formula & symmetry & functional & remark & formation energy [eV per atom] & lab value \\
\hline
hexagonal tungsten trioxide (WO₃) & #193 & rVV10 & doubtful: it includes the strain energy of another functional's geometry & -2.28 & WO3 (P21/c): formation enthalpy -201.45 kcal/mol (298 K, yellow form) \\